Within HSE06 hybrid DFT, Sc2SeP (P63/mmc) is found to have a density of states N(E) averaged over approximately E_F ± 0.2 eV of 0.379 states/eV per atom.
Within DFT-LDA, RuIr3 (Pmmm) is found to have a density of states N(E) averaged over approximately E_F ± 0.2 eV of 0.911 states/eV per atom.
Within LDA (VWN), MoGeAs (P4/nmm) (using the NbGeAs cell parameters) is found to have a density of states N(E) averaged over approximately E_F ± 0.2 eV of 0.767 states/eV per atom.
Within GGA-PBEsol, La₂MgSr (Pmm2) (using the CaMgLa₂ cell parameters) is found to have a density of states N(E) averaged over approximately E_F ± 0.2 eV of 1.139 states/eV per atom, a mean Fermi velocity ⟨v_F⟩ of 2.769 10⁵ m/s, an intraband plasma frequency ω_p (isotropic average) of 3.241 eV and a bulk resistivity × MFP, directional mean of 17.52 10⁻¹⁶ Ω m².
Within BEEF-vdW, Pt5Ga (C2/m) is found to have a density of states N(E) averaged over approximately E_F ± 0.2 eV of 0.901 states/eV per atom.
Cu₂As (Fm-3m) was studied in HSE12, where its density of states N(E) averaged over approximately E_F ± 0.2 eV equals 0.287 states/eV per atom and its mean Fermi velocity ⟨v_F⟩ equals 11.07 10⁵ m/s.
Lu₂S (P6₃mc) was studied in GGA-PBEsol, where its density of states N(E) averaged over approximately E_F ± 0.2 eV equals 0.725 states/eV per atom, its Hill-averaged shear modulus G_H equals 36.25 GPa, its VRH Young's modulus equals 93.84 GPa, its elastic stiffness constant C11 equals 120.9 GPa, its elastic stiffness constant C12 equals 54.51 GPa and its elastic stiffness constant C13 equals 51.29 GPa.
Within WC, ReMoV₂ (F-43m) (using the V₂MoCr cell parameters) is found to have a density of states N(E) averaged over approximately E_F ± 0.2 eV of 0.467 states/eV per atom and a mean Fermi velocity ⟨v_F⟩ of 6.002 10⁵ m/s.
Within HSE06 hybrid DFT, In₄CuSb₄S (R3m) is found to have a density of states N(E) averaged over approximately E_F ± 0.2 eV of 0.413 states/eV per atom.
Within HSE06 hybrid DFT, IrB (Cmcm) is found to have a density of states N(E) averaged over approximately E_F ± 0.2 eV of 0.131 states/eV per atom.
Within HISS, HfC₂ (P6/mmm) is found to have a density of states N(E) averaged over approximately E_F ± 0.2 eV of 0.215 states/eV per atom and a mean Fermi velocity ⟨v_F⟩ of 10.88 10⁵ m/s.
YRu2GeP (I4mm) was studied in LAK, where its density of states N(E) averaged over approximately E_F ± 0.2 eV equals 0.323 states/eV per atom.
Within DFT-LDA, AlCo₃ (Fm-3m) is found to have a density of states N(E) averaged over approximately E_F ± 0.2 eV of 1.401 states/eV per atom, a mean Fermi velocity ⟨v_F⟩ of 1.721 10⁵ m/s, a spin polarisation near the Fermi level of -66.32 % and a largest local magnetic moment (spin contribution) of 1.488 Bohr magnetons.
Within GGA-PBEsol, ScTiMn4 (F-43m) (-2% biaxial strain in the (111) plane) is found to have a density of states N(E) averaged over approximately E_F ± 0.2 eV of 1.207 states/eV per atom, a spin polarisation near the Fermi level of 27.67 %, a largest local magnetic moment (spin contribution) of 0.857 Bohr magnetons, a ΔE vs. the undeformed cell of 7.872 meV atom⁻¹ and a direction-averaged in-plane stress σ_ip (positive for tension) of -5.487 GPa.
Ru₂LaSiAs (I4mm) (-0.5% biaxial strain parallel to (001)) was studied in GGA-PBEsol, where its density of states N(E) averaged over approximately E_F ± 0.2 eV equals 0.461 states/eV per atom, its ΔE vs. the undeformed cell equals 0.928 meV atom⁻¹ and its direction-averaged in-plane stress σ_ip (positive for tension) equals -1.571 GPa.
Within HSE06 hybrid DFT, AgAl3 (Pmmm) is found to have a density of states N(E) averaged over approximately E_F ± 0.2 eV of 0.261 states/eV per atom.